With r²SCAN+rVV10, we obtain for triclinic C18H16IS8 (P-1) a width of the photon-energy range with hyperbolic dispersion of 0.25 eV and a mean ε2 over 800–2500 nm (interband only, no Drude term) of 0.34.